Calculated properties

Crystal & Space group & System & Functional & Remark & Transition level above the valence band top at a hydrostatic volume change of -1.5% (+1/0) [eV] & Transition level above the valence band top at a hydrostatic volume change of +1.5% (+1/0) [eV] & Transition level above the valence band top at -2% biaxial strain in the (001) plane (+1/0) [eV] & Transition level above the valence band top at +2% biaxial strain in the (001) plane (+1/0) [eV] & Transition level above the valence band top at -1% strain under uniaxial stress along [100] in the most favourable orientation (+1/0) [eV] & Transition level above the valence band top at +1% strain under uniaxial stress along [100] in the most favourable orientation (+1/0) [eV] \\
\hline
alpha-quartz GeO2 & P3121 & Al on Ge's site next to N on O's site, in its lowest form at each charge & HSE06 hybrid DFT & the supercell may bias an open shell's anisotropy; depends on the cell's size; its two charges lie on unlike sites or axes; not checked against measurements & 2.214 & 2.105 & 2.141 & 2.145 & 2.187 & 2.181 \\